crystal & case & method & remark & result \\
\hline
clean Si(001)-(2×1) surface with one As substituted just below the reaction site & reaction SiH2Cl2(g) → SiHCl2* + H* (dissociative adsorption) at the two atoms of one dimer (bare Si and bare Si), surface cell area 2.36 nm² & rev-vdW-DF2//r2SCAN+rVV10 & not checked against measurements & adsorption energy prior to reaction, negative for binding -0.41 eV \\
clean InAs(001)-β2(2×4) & reaction H2O(g) → OH* + H* (dissociative adsorption; OH goes to the In atom and H to the As atom) at a threefold atom at the trench's edge and the dimer atom that it bears (bare In and bare As), surface cell area 2.96 nm² & HSE06-D3(BJ)//r2SCAN+rVV10 & not checked against measurements & adsorption energy prior to reaction, negative for binding -0.77 eV; energy of reaction, from isolated reactants to product -0.14 eV \\
hydroxylated β-Ga2O3(010), with 5.8 terminal OH and 5.8 bridging OH per nm² & reaction O-SnCl3* + H2O → O-SnCl2(OH)* + HCl (co-reactant's ligand exchange; following O-H* + SnCl4 → O-SnCl3* + HCl; the grafted Sn is bonded to one O and two OH of the surface), 1.37 nm² cell & ωB97M-V//r2SCAN+rVV10 & not checked against measurements & adsorption energy prior to reaction, negative for binding -0.87 eV; E(separated products) − E(separated reactants) 0.63 eV; energy of reaction from isolated reactants to isolated products, at the best site identified 0.33 eV \\
unpassivated clean AlSb(110) surface & reaction CCl4(g) → CCl3* + Cl* (dissociative adsorption; CCl3 goes to the Sb atom and Cl to the Al atom) at two bonded surface atoms (bare Al and bare Sb), surface cell area 1.61 nm² & rev-vdW-DF2//r2SCAN+rVV10 & not checked against measurements & adsorption energy prior to reaction, negative for binding -0.43 eV; energy of reaction, from isolated reactants to product -2.38 eV \\
bare Ge(100), with buckled dimers (p(2×2)) & reaction GaMe3 → GaMe2* + Me* (dissociative adsorption), 1.28 nm² cell & rev-vdW-DF2//r2SCAN+rVV10 & not checked against measurements & adsorption energy prior to reaction, negative for binding -0.42 eV; energy of reaction, from isolated reactants to product -1.68 eV; best-site reaction energy, separated reactants to product (best of the sites found) -1.72 eV \\
hydroxylated α-cristobalite SiO2(101) (single silanols, 4.9 OH/nm²) & reaction In-O-H* + SiMe3(NMe2) → In-O-SiMe3* + HNMe2 (next cycle's ligand exchange; following O-H* + InMe3 → O-InMe2* + CH4 and then O-InMe2* + H2O → O-InMe(OH)* + CH4 and then O-InMe(OH)* + H2O → O-In(OH)2* + CH4; the grafted In is bonded to one O and one OH of the surface), 1.63 nm² surface cell & RPBE//r2SCAN+rVV10 & not checked against measurements; the starting surface has a lower form & adsorption energy prior to reaction (negative values indicate binding) 0.16 eV; net energy change from isolated reactants to isolated products -0.61 eV; energy of reaction ΔEr at the most favourable site studied (reactants and products both separated) -0.50 eV; ΔE (separated reactants → adsorbed products, before desorption) -0.88 eV; desorption energy of the gaseous byproduct 0.27 eV \\
H-terminated Si(111) & reaction Ga(CH3)3(g) + H* → Ga(CH3)2* + CH4(g) (exchange with a surface group; the two bonds swap partners) at a surface Si atom, surface cell area 1.15 nm² & rev-vdW-DF2//r2SCAN+rVV10 & not checked against measurements & adsorption energy prior to reaction, negative for binding -0.38 eV; E(separated products) − E(separated reactants) -0.93 eV; reaction energy ΔE, separated reactants → adsorbed products (before desorption) -1.04 eV; desorption energy E_des (gaseous product) 0.11 eV \\
(100)-oriented HfF4 surface & ligand transfer F* + SiBr4 → Br* + SiFBr3, which hands Br to a top Hf atom (originally bonded to 6 F), surface unit cell of 1.52 nm² & ωB97M-V//r2SCAN+rVV10 & not checked against measurements & pre-reaction adsorption energy, negative for a bound state -0.64 eV; reaction energy before product desorption, relative to the separated reactants -0.80 eV; energy of the separated products relative to the separated reactants, in the most stable surface configuration found -0.30 eV \\